aqueous cleavage of the Si-N bond of Si(OPO(OH)2)(OH)2-NHSiH3 (a cluster model of nitride in phosphoric acid) by H3PO4 with H3O⁺, 3 further explicit waters, etchant at 1 mol/L, its parts already together, an alternative to the lowest path found, associative path / r²SCAN-D4/SMD//B3LYP-D4 (remark: this method missed its lab check; ωB97M-V's Si-N barriers are far below those from measured etch rates) / Gibbs energy barrier at 25 °C (largest rise from the reactants or any minimum reached first) 30.2 kJ/mol
diamond cubic Si (Fd-3m), Bi on Si's site next to interstitial N, in its lowest form at each charge / HSE / lowest principal value of the elastic dipole (positive if it expands the crystal) (charge +1, Fermi level at the valence band top) 5.5 eV / middle principal value of the elastic dipole (positive if it expands the crystal) (charge +1, Fermi level at the valence band top) 13.1 eV / highest principal value of the elastic dipole (positive if it expands the crystal) (charge +1, Fermi level at the valence band top) 21.7 eV